First-principles data

Q: What does DFT (PBEsol) give for a neutral silver-on-gold antisite defect (AgAu) (site 3 of 3) in La₂Au₄AgGe₃ (lanthanum gold silver germanide) (space group No. 115) (30 atoms per supercell, pure elements as reference)?
A: The formation energy E_f is 0.63 eV.

Task: estimate the HSE06 hybrid DFT result for IrPd₃Ge₂Si₂ (space group No. 6).
Answer: E_f -0.64 eV per atom

Q: What does r2SCAN meta-GGA give for the (110) surface of Au2AgAl (space group P4/mmm) (8.7 Å film)?
A: The WF is 4.61 eV.

Task: estimate the DFT (PBEsol) result for PdPtGe (palladium platinum germanide) (space group No. 186).
Answer: calculated VBM–CBM gap 0.00 eV

Task: estimate the r²SCAN+SOC result for Be substituting for Pt in L12 TiPt3 (space group Pm-3m) (1 in 24).
Answer: density of states N(E) averaged over approximately EF ± 0.4 eV 0.817 states/eV per atom

Q: What does r2SCAN meta-GGA give for the (010) surface plane of Y-Au-Ga compound Y₃Au₄Ga₂ (space group No. 12) (9.0 Å thick film)?
A: The calculated VBM–CBM gap is 0.00 eV.

Q: What does r2SCAN meta-GGA give for the (10-10) surface of NiIn6Bi2 (space group P-62m) (6.9 Å film) (remark: doubtful)?
A: The density of states N(E) averaged over approximately EF ± 0.2 eV is 0.433 states/eV per atom.

Task: estimate the DFT-LDA result for the Mg-Ti-Rh compound Mg₃TiRh₄ (space group No. 166).
Answer: density of states N(E) averaged over approximately EF ± 0.2 eV 0.415 states/eV per atom

Task: estimate the HSE06 hybrid DFT result for Sn substituting for Ti (site 2 of 4) in ZrTiN2 (space group P4mm) (25% Sn).
Answer: density of states N(E) averaged over approximately EF ± 0.4 eV 0.314 states/eV per atom

Q: What does HSE06 hybrid DFT give for the LiNd₂O₃H(010) surface (space group No. 71) (5.5 Å thick film)?
A: The ionization energy is 3.46 eV.

Q: What does DFT (PBEsol) give for a neutral silver-on-platinum antisite defect (AgPt) (next to 3 Ag and 9 Pt) in Pt-Ag compound Pt₃Ag (space group No. 12) (supercell of 36 atoms, under silver-rich conditions) (remark: doubtful: it relaxed to a cell whose proportions differ from the given one's by over 8%)?
A: The formation energy E_f is 0.23 eV.

Q: What does r2SCAN meta-GGA give for the (110) surface of Fe3Pd5 (space group P4/mmm) (7.6 Å film)?
A: The WF is 4.60 eV.

Q: What does HSE06 hybrid DFT give for tin substituting for iron (SnFe) in Fe-Al compound FeAl₆ (space group No. 63) (x_Sn = 25%)?
A: The density of states N(E) averaged over approximately EF ± 0.4 eV is 0.333 states/eV per atom.

Q: What does DFT (PBEsol) give for Sr₂Pd₃ZnSi₄ (strontium palladium zinc silicide) (space group No. 115)?
A: The bulk modulus K is 102 GPa.

Q: What does r2SCAN meta-GGA give for the (101) surface of Zr4TiZn (space group P4/mmm) (12.0 Å film)?
A: The density of states N(E) averaged over approximately EF ± 0.2 eV is 1.267 states/eV per atom.

Task: estimate the optB88-vdW result for GeScGaTe₄ (space group No. 82) (remark: doubtful: the gap is so narrow that the bands may be inverted).
Answer: electron band mass 0.47 m_0

Q: What does DFT (PBEsol) give for a neutral O interstitial in Li2TiN2 (space group P-3m1) (45-atom cell, from the pure elements) (remark: doubtful)?
A: The formation energy E_f is 1.24 eV.

Q: What does r2SCAN meta-GGA give for the (112̄0) surface plane of Cr₂GaC (chromium gallium carbide) (space group No. 166) (4.3 Å thick film) (remark: doubtful)?
A: The WF is 4.26 eV.

Task: estimate the r²SCAN+SOC result for the La₃PSe₂(001) surface (space group No. 71) (12.8 Å thick film).
Answer: density of states N(E) averaged over approximately EF ± 0.2 eV 0.479 states/eV per atom

Task: estimate the DFT (PBEsol) result for the (11-20) surface of Ti2V4W3 (space group P-3m1) (8.7 Å film).
Answer: density of states N(E) averaged over approximately EF ± 0.2 eV 1.452 states/eV per atom

Task: estimate the HSE12s result for sulfur substituting for oxygen (SO) (1-fold site) in a sheet of ZrW₂O₈ (zirconium tungsten oxide) (substituted fraction x = 1/24).
Answer: calculated maximum bandgap in the neighbourhood of the Fermi energy 3.849 eV and calculated ε(lowest unoccupied) − ε(highest occupied) 3.849 eV

Q: What does DFT (PBEsol) give for a (0001)-oriented film of Nb-Co compound NbCo₃ (t ≈ 14 Å, outermost Co atoms replaced with Cu)?
A: The magnetic moment is 0.12 Bohr magnetons per atom.

Task: estimate the PET-OMAD-S (machine-learned potential) result for the CdGaSbTe(112̄0) surface (space group No. 160) (4.4 Å thick film).
Answer: E_surf 0.32 J m⁻²

Q: What does rMS-RPBEl give for the (101) surface plane of BaRh₂B₂ (barium rhodium boride) (space group No. 139) (3.7 Å thick film)?
A: The calculated VBM–CBM gap is 0.00 eV.